First-principles data

- Ta2VFe5B2 (P4/mbm): r2SCAN saturation magnetisation μ_0M_s 0.036 T, spin polarisation P(EF) 4 %
- Mn5Fe3 (Cmmm): r2SCAN saturation magnetisation μ_0M_s 1.02 T, spin polarisation P(EF) -84 %
- Y3RuO6 (R-3): r2SCAN saturation magnetisation μ_0M_s 0.090 T
- Ba2CrSe3 (Pnma): r2SCAN+rVV10 saturation magnetisation μ_0M_s 0.26 T, spin polarisation P(EF) 100 %
- LaCu3Rh4O12 (Im-3): r2SCAN+U saturation magnetisation μ_0M_s 0.33 T, spin polarisation P(EF) -89 %
- Ni3O2(BO3) (Pbam): r2SCAN+U saturation magnetisation μ_0M_s 0.43 T, spin polarisation P(EF) 100 %
- Eu2AlSbO7 (Imma): r2SCAN saturation magnetisation μ_0M_s 1.05 T
- WFe2Ni2 (C2/m): r2SCAN saturation magnetisation μ_0M_s 1.02 T, spin polarisation P(EF) -51 %